| formula | case | functional | remark | thermochemical threshold energy at 0 K [eV] |
|---|---|---|---|---|
| gas-phase ion-pair formation e⁻ + Ir(iPr-amd)(CO)2 → Ir(CO)2⁻ + iPr-amd⁺ (rearranged) + e⁻ | iPr-amd: N,N'-diisopropylacetamidinato | B2GP-PLYP-D3(BJ)//ωB97X-D3(BJ) | not checked against measurements | 7.90 |
| gas-phase dissociative ionization e⁻ + CF3NO → CF2NO⁺ (much stretched) + F + 2 e⁻ | parent molecule: trifluoronitrosomethane | PBE0-D3(BJ)//ωB97X-D3(BJ) | a ground state's spin is unsure; DFT may falsely share the charge between the ion's pieces | 13.90 |
| the gas-phase ion-pair formation e⁻ + SiFClBr2 → SiFBr2⁺ + Cl⁻ + e⁻ | - | ωB97M-V//ωB97X-D3(BJ) | not checked against measurements | 9.00 |
| gas-phase dissociative ionization e⁻ + Zr(CH2SiMe3)Cl3 → ZrCl3 + CH2SiMe3⁺ (rearranged) + 2 e⁻ | - | B2GP-PLYP-D3(BJ)//ωB97X-D3(BJ) | not checked against measurements | 9.72 |
| ion-pair production in the gas phase (e + Cu(OH)$_2$ → Cu(OH)⁺ + OH⁻ + e) | - | CCSD(T)//ωB97X-D3(BJ) | not checked against measurements | 10.53 |
| O⁻ + NiCl⁺ ion-pair channel of gas-phase NiOCl under electron impact | - | CCSD(T)//ωB97X-D3(BJ) | not checked against measurements; some of this molecule's thresholds have a large triples correction | 11.61 |
| O⁻ + AsF⁺ ion-pair channel of gas-phase AsOF under electron impact | - | CCSD(T)//ωB97X-D3(BJ) | not checked against measurements | 13.51 |
| Br atom elimination from YBr$_3$ upon gas-phase electron capture to leave the YBr$_2$⁻ anion | - | ωB97M-V//ωB97X-D3(BJ) | not checked against measurements | 2.92 |